First-principles data

Within rVV10, Ge3U (space group Pm-3m, No. 221) is found to have a DOS within ~0.2 eV of EF of 1.077 states/eV per atom, an average vF of 2.889 10⁵ m/s, a shear modulus (VRH average) of 57.47 GPa, a modulus of elasticity (Hill average) of 144.3 GPa, a stiffness matrix element C11 of 154.6 GPa and a stiffness matrix element C12 of 70.35 GPa. Au3NbSe3Te (space group R3m, No. 160) was studied in r²SCAN, where its ΔHf equals -0.38 eV/atom. Within PBEsol, Fr2LiNaSe2 (space group P-4m2, No. 115) (uniaxially strained by -1.5% along [100]) is found to have an atomic volume of 31.4 A^3/atom. Within SevenNet-l3i5+D3(BJ) (machine-learned potential), H2O2U (space group R-3m, No. 166) is found to have an atomic volume of 16.0 A^3/atom. Nb2Si2Ta (space group P4/mbm, No. 127) was studied in r²SCAN, where its DOS within ~0.2 eV of EF equals 0.560 states/eV per atom. Ga2GeMn5 (space group I-4m2, No. 119) (-1% (001) biaxial strain) was studied in PBEsol (remark: not the ground state), where its atomic volume equals 12.1 A^3/atom. FeCSi (space group C2/m) (spins ferromagnetic) was studied in WC (remark: doubtful: it includes the strain energy of another functional's geometry), where its ΔHf equals 0.20 eV/atom. Nb4W2Si3Ge (space group Amm2) was studied in PBEsol, where its atomic volume equals 15.3 A^3/atom.